Task: estimate the RPBE result for indium diffusion along the CSL heterointerface of Rh(111) and Al-terminated α-phase Al₂O₃(0001) (3:1 lattice match, 30° rotation, strains of -2.2% and -2.2% in Al₂O₃) (remark: the same calculation in r2SCAN missed its lab check; an idealized interface; the cell's two interfaces act on each other across the thin layer).
Answer: E_m of the substitutional In–Rh vacancy pair along [1̄01] 1.65 eV and E_m of the substitutional In–Rh vacancy pair along [12̄1] 1.65 eV